{"compound": "NbMo2Se4Te2", "space_group": "P-6m2", "method": "HSE06+D3(BJ)", "theoretical E_gap [eV]": 0.00}
{"compound": "Zn4P6N12S", "space_group": "I-43m", "system": "-4.5% uniaxial strain along [111], other dimensions held", "method": "PBEsol", "remark": "doubtful", "hole effective mass mh* harmonically averaged over directions [m_0]": 1.640}